DFT results

## Sc$_{10}$Sb$_3$As$_5$Se$_2$ in Pm
PET-OMAD-S (machine-learned potential) results
shear modulus (Hill average): 48.48 GPa
Young's modulus (Hill average): 121.0 GPa
highest zone-centre vibration of the computed cell: 284.1 cm⁻¹
energy of mixing from Sc5Sb4Se and Sc5As4Se in the I4/m structure: 23.52 meV/atom
Poisson's ratio (Hill average): 0.248
longitudinal speed of sound in a polycrystal: 5.239 km/s